r2SCAN+rVV10 predicts that Y2IrGa3 [Cm] has a net spin moment of 0.00 μB/atom.
DFT (r2SCAN) gives KGeAs [P6_3mc] a net spin moment of 0.00 μB/atom.
DFT (r2SCAN) gives PaB12 [Fm-3m] a net spin moment of 0.00 μB/atom.
r2SCAN+rVV10 predicts that Sr8As5Te [I-4] has a net spin moment of 0.00 μB/atom.
DFT (r2SCAN) gives intermetallic NdMg5Ni [Cmcm] (remark: 4f moments left out) a net spin moment of 0.00 μB/atom.
DFT (r2SCAN) predicts that intermetallic MoNi3 [Pmmn] has a net spin moment of 0.00 μB/atom.
r2SCANh predicts that rh-In2O3 has a net spin moment of 0.00 μB/atom.
r2SCAN+rVV10 gives KMgSbTe3 [P2_1/m] a net spin moment of 0.00 μB/atom.
r2SCAN+rVV10 predicts that tungsten nitride (W2N3) [Cm] has a net spin moment of 0.00 μB/atom.
r2SCAN+U predicts that Li2CoSi4O10 [P212121] (remark: the magnetic order is undecided) has a net spin moment of 0.18 μB/atom.
r2SCANh gives orthorhombic CaZrO3 [Pnma] a net spin moment of 0.00 μB/atom.
r2SCAN+rVV10 predicts that silver telluride (AgTe2) [C2/m] has a net spin moment of 0.00 μB/atom.
r2SCAN+rVV10 gives cesium phosphide (CsP5) [Pmc2_1] a net spin moment of 0.00 μB/atom.
r2SCAN+rVV10 gives Cd2Ge2As3P [C2] a net spin moment of 0.00 μB/atom.
r2SCAN+rVV10 predicts that Bi24TcSb7Se48 [Cm] (remark: the magnetic order is undecided) has a net spin moment of 0.03 μB/atom.
DFT (r2SCAN) gives GdNiAl2 [Cmcm] a net spin moment of 1.84 μB/atom.
DFT (r2SCAN) gives uranium niobium oxide (UNb2O7) [Cmcm] (remark: the magnetic order is undecided) a net spin moment of 0.20 μB/atom.
r2SCAN+rVV10 predicts that RbK3(TeO3)2 [P-3] has a net spin moment of 0.00 μB/atom.
DFT (r2SCAN) gives intermetallic NiRhSn4 [I422] a net spin moment of 0.00 μB/atom.
DFT (r2SCAN) predicts that Hf5RhSb2 [I4/mcm] (remark: the magnetic order is undecided) has a net spin moment of 0.07 μB/atom.
DFT (r2SCAN) gives AgVTeO6 [P-31c] a net spin moment of 0.00 μB/atom.
r2SCANh predicts that magnesium beryllium tungsten oxide (Mg15BeW8O40) [Cm] has a net spin moment of 0.00 μB/atom.
DFT (r2SCAN) gives barium bismuth indium oxide (Ba2BiInO6) [Fm-3m] a net spin moment of 0.00 μB/atom.
DFT (r2SCAN) gives PtAlSi [F-43m] a net spin moment of 0.00 μB/atom.